{"compound": "Cr + As system (two neutral atoms in free space)", "system": "lowest state found, E(AB) − E(A) − E(B)", "method": "scalar-relativistic ωB97M-V", "remark": "not checked against measurements", "interaction energy (0.25 Å apart) [eV]": 8426.2, "interaction energy (0.3 Å apart) [eV]": 5483.8, "interaction energy (0.35 Å apart) [eV]": 3783.0, "interaction energy (0.4 Å apart) [eV]": 2608.6, "interaction energy (0.45 Å apart) [eV]": 1807.0, "interaction energy (0.5 Å apart) [eV]": 1287.9}
{"compound": "an isolated pair of neutral Co and Sb atoms", "system": "lowest electronic state found, relative to the separate atoms", "method": "scalar-relativistic LDA", "remark": "not checked against measurements", "interaction energy (2.2 Å apart) [eV]": -3.251}
{"compound": "Na + Fe system (two neutral atoms in free space)", "system": "lowest state found, E(AB) − E(A) − E(B)", "method": "scalar-relativistic CCSD(T)", "remark": "not checked against measurements", "interaction energy (1 Å apart) [eV]": 52.47, "interaction energy (1.1 Å apart) [eV]": 33.35, "interaction energy (1.2 Å apart) [eV]": 21.45, "interaction energy (1.3 Å apart) [eV]": 14.31, "interaction energy (1.4 Å apart) [eV]": 9.461, "interaction energy (1.5 Å apart) [eV]": 6.329}
{"compound": "Mg + Pd system (two neutral atoms in free space)", "system": "lowest state found, E(AB) − E(A) − E(B)", "method": "scalar-relativistic PBE0", "remark": "not checked against measurements", "interaction energy (0.5 Å apart) [eV]": 1062.4, "interaction energy (0.6 Å apart) [eV]": 602.7, "interaction energy (0.7 Å apart) [eV]": 362.2, "interaction energy (0.8 Å apart) [eV]": 227.2, "interaction energy (0.9 Å apart) [eV]": 145.5, "interaction energy (1 Å apart) [eV]": 93.28}
{"compound": "an isolated pair of neutral Pd and Ba atoms", "system": "lowest electronic state found, relative to the separate atoms", "method": "scalar-relativistic LDA", "remark": "not checked against measurements", "interaction energy (0.8 Å apart) [eV]": 687.9, "interaction energy (0.9 Å apart) [eV]": 431.0, "interaction energy (1 Å apart) [eV]": 266.5, "interaction energy (1.1 Å apart) [eV]": 164.3, "interaction energy (1.2 Å apart) [eV]": 101.5, "interaction energy (1.3 Å apart) [eV]": 62.60}
{"compound": "an isolated pair of neutral Be and Ag atoms", "system": "lowest electronic state found, relative to the separate atoms", "method": "scalar-relativistic LDA", "remark": "not checked against measurements", "interaction energy (1.5 Å apart) [eV]": 1.568, "interaction energy (1.6 Å apart) [eV]": 0.193, "interaction energy (1.8 Å apart) [eV]": -1.268, "interaction energy (2 Å apart) [eV]": -1.766}
{"compound": "Ni + Te system (two neutral atoms in free space)", "system": "lowest state found, E(AB) − E(A) − E(B)", "method": "scalar-relativistic Hartree-Fock", "remark": "not checked against measurements", "interaction energy (0.7 Å apart) [eV]": 677.8, "interaction energy (0.8 Å apart) [eV]": 418.3, "interaction energy (0.9 Å apart) [eV]": 264.1, "interaction energy (1 Å apart) [eV]": 164.0, "interaction energy (1.1 Å apart) [eV]": 102.6, "interaction energy (1.2 Å apart) [eV]": 66.17}
{"compound": "Mg + Ga system (two neutral atoms in free space)", "system": "lowest state found, E(AB) − E(A) − E(B)", "method": "scalar-relativistic LDA", "remark": "not checked against measurements", "interaction energy (0.5 Å apart) [eV]": 736.0, "interaction energy (0.6 Å apart) [eV]": 430.3, "interaction energy (0.7 Å apart) [eV]": 260.2, "interaction energy (0.8 Å apart) [eV]": 154.8, "interaction energy (0.9 Å apart) [eV]": 93.78, "interaction energy (1 Å apart) [eV]": 58.94}